Computed values

1. InGa2B2As5 (space group Cm), neutral As vacancy (site 3 of 5), 30-atom cell: r2SCAN average outward relaxation of the first-neighbor shell around the defect 0.274 Å, largest host-atom relaxation distance 0.634 Å
2. Sn$_3$In$_3$Ni$_5$Rh (space group Pmm2), point defect $\mathrm{Sb_{Sn}}$ (next to 3 In, 4 Ni and 2 Rh), substitution level 1/6: HSE06 substitutional energy 0.11 eV